Calculated properties

| Formula | Case | Theory | Remark | Thermodynamically stable charge state with E$_{F}$ at the valence band maximum of amorphous InGaZn$_{4}$O$_{7}$ [e] | Most stable charge state when E$_{F}$ lies at the CBM of a-InGaZn$_{4}$O$_{7}$ [e] |
|---|---|---|---|---|---|
| germanium on the hafnium site near the interface of a-HfO$_{2}$ on a-InGaZn$_{4}$O$_{7}$ | 1.1 Å into the amorphous HfO2 from interface 1, at a site bonded to 5 O | TASK | one site in one model; shallow levels aren't counted; includes a wider rearrangement of the stack | 2 | 0.00 |